Computed values

* Al2O3 on Ge(001), Ge atom (bonded to 1 O at 1.86 Å, 1 F at 2.02 Å and 3 Ge at 2.49 to 2.69 Å; bonded to the added F; 0.2 Å into the Ge from the interface) at a Ge dangling bond (backed by three Ge) with added F (charge 0; 0.1 Å into the amorphous Al2O3 from the interface) in a stack: hybrid DFT (HSE06) (remark: one small model of the interface; includes a wider rearrangement of the stack) germanium partial atomic charge (IAO scheme, ground state) 0.74 e
* SiO2 on Si0.75Ge0.25(001) strained to Si, Ge atom (bonded to 4 Si at 2.41 to 2.70 Å; 2.1 Å from the defect's centre; 6.6 Å into the Si0.75Ge0.25 from the interface) at a Ge vacancy (charge -2; 7.7 Å into the Si0.75Ge0.25 from the interface) in a stack: hybrid DFT (HSE06) (remark: one small model of the interface; the alloy is an ordered stand-in) germanium partial atomic charge (IAO scheme, ground state) -0.20 e
* HfO$_{2}$ film on the Ge(001) substrate, Ge atom (bonded to 1 F at 1.78 Å and 3 Ge at 2.45 to 2.46 Å; bonded to the added F; 0.7 Å into the Ge from the interface) at a Ge dangling bond (backed by three Ge) with added F (charge 0; 0.1 Å into the amorphous HfO2 from the interface) in a stack: hybrid DFT (HSE06) (remark: one small model of the interface; includes a wider rearrangement of the stack; atoms move off their sites) germanium partial atomic charge (IAO scheme, ground state) 0.47 e